Formula	System	Method	Remark	Result
(La, Al) co-substituted perovskite SrTiO$_{3}$ (1 La on Sr sites and 1 Al on Ti sites per 4 formula units)	most energetically favorable configuration examined, (001) film epitaxially constrained to the SrVO$_{3}$ lattice, symmetry P2	r2SCAN+rVV10	not checked against measurements; for one orientation of the dopants	effective coordination number of La 10.9; largest displacement of La from its ideal site 0.09 Å; mean bond length of Ti 1.943 Å; shortest bond of Ti 1.927 Å; effective coordination number of Ti 6; largest displacement of Ti from its ideal site 0.03 Å
anatase TiO$_{2}$:La,F (2 La replacing Ti, 2 F replacing O, 8-formula-unit cell)	minimum-energy configuration among those examined, no residual stress, sp. gr. P$\bar{1}$	r2SCAN+rVV10	not checked against measurements; the anatase cell is partly reconstructed	effective coordination number of La 6.8; largest displacement of La from its ideal site 0.65 Å; largest displacement of O from its ideal site 1.14 Å; largest displacement of F from its ideal site 0.93 Å